Computed values

| Formula | System | Method | Remark | Lattice part of the thermal conductivity at room temperature with 1 × 10²¹ defects per cm³ [W m-1 K-1] |
|---|---|---|---|---|
| β-silicon carbide | interstitial P atom, q = +1, no scattering by free electrons or holes | r²SCAN + T-matrix and Boltzmann transport | this method missed its lab check on dopants that give free carriers; the defect's scattering is probably a little low; may not be converged in the phonon mesh; rough, as it's largely extrapolated to long waves | 68.6 |